Simulation summary

Compound	Symmetry	System	Method	Remark	Result
amorphous indium gallium zinc oxide with an atomic ratio of In:Ga:Zn = 5:1:3	-	Ga atom (bonded to 4 O; 2.45 Å from the defect) at interstitial H (charge -1; as a hydroxyl; nearest metals Ga at 2.4 Å, Ga at 2.5 Å, In at 2.6 Å, Zn at 3.0 Å and In at 3.1 Å)	HSE06 on r2SCAN geometries	such values missed their lab check; a learned potential made the glass; it may ionize in a larger cell; metals trap two of the electrons, and in HSE06 such forms are almost never as stable as charge +1; includes a lasting rearrangement of the glass; the sign means little, as η is near 1	⁷¹Ga QCC (C_Q) -17.2 MHz
WOCl₄ adsorbed on clean cubic TaN(100) (distorted)	-	molecular adsorption, coverage 0.65 nm⁻²	r2SCAN+rVV10	partly dissociated, with a bond stretched by over 18%; distant slab atoms move, so it may depend on the cell's size; the thin slab distorts; the surface is metastable, as it has a lower form	Bader net charge on the adsorbed molecule or its fragments -1.83 e; work function change upon adsorption 1.39 eV
aluminum nitride AlN	P6₃mc	PKA on the Al sublattice, B4 (wurtzite) structure, knock-on atom with 4 bonds to N, 192-atom box at 0 K, knock-on direction [-0.51 0.89 -0.38 -1], 42° from aiming at a first neighbour, N atom at forward distance 4.3 Å and lateral offset 0.5 Å	r2SCAN molecular dynamics	-	peak displacement of the struck atom (35.7 eV recoil) 3.31 Å; peak displacement of the struck atom (42.8 eV recoil) 4.32 Å; peak displacement of the struck atom (46.9 eV recoil) 4.71 Å; peak displacement of the struck atom (51.4 eV recoil) 5.07 Å
polar orthorhombic (Pca21) Hf0.5Zr0.5O2 with C on 6.25% of the cation sites	-	stress-free, one quasi-random Hf15Zr15C2O64 cell, uniform polarization reversal through the tetragonal structure	r2SCAN+rVV10	not checked against measurements; the tetragonal structure is distorted	polarization switching barrier 121.7 meV per formula unit; reaction energy of polarization switching, E_final − E_initial, without dopant rearrangement -2.5 meV per formula unit; c-axis spontaneous polarization, half the polarization change on switching 50.2 μC/cm²
one Kr atom on free-standing graphene with a six-atom hole (one ring) whose 6 rim atoms are replaced by O	-	-	r2SCAN+rVV10	r2SCAN+rVV10 missed its lab check on the few such cases measured	energy at the top of the permeation barrier, measured from the gas-phase level 0.68 eV; E(physisorbed system) − E(clean surface) − E(free adsorbate) -0.148 eV; diffusion barrier through the sheet, starting from the physisorption site 0.83 eV
3C-SiC	-	pair made of a nitrogen-for-carbon substitution and a missing carbon atom (N_C–V_C), 3C polytype, charge 0, spin 1/2, about Cs symmetry, nucleus: Si with 4 C at 1.88 to 1.89 Å, 3.05 Å from the atom with the most spin, mean of 2 alike	PBEsol on HSE06 geometries	the isotropic part lacks core polarization	isotropic hyperfine constant a(²⁹Si) -7.43 MHz; axial component b of the ²⁹Si hyperfine tensor (A∥ = a + 2b) -1.51 MHz
reaction cyclo[CCCHCHCH]* → CHCHCCCH* on Co/Si-terminated CoSi(100) precovered with 16.2 Si per nm²	-	surface cell area 1.17 nm²	rev-vdW-DF2	not checked against measurements; the surface itself rearranges; the layer rearranges into a lower form than its reference; an adsorbed state may be short-lived; the layer is metastable	ΔE of reaction with adsorbates at infinite separation 1.33 eV
Si(ads) on Mo₅Si₃(110) with Si termination	-	surface cell area 1.01 nm²	rev-vdW-DF2	at best metastable in rev-vdW-DF2; lies above a mixture of thinner and denser layers in rev-vdW-DF2	Φ(θ = 15.9 nm⁻²) 4.38 eV; mean net charge per adsorbate from Bader analysis, coverage 15.9 per nm² -0.01 e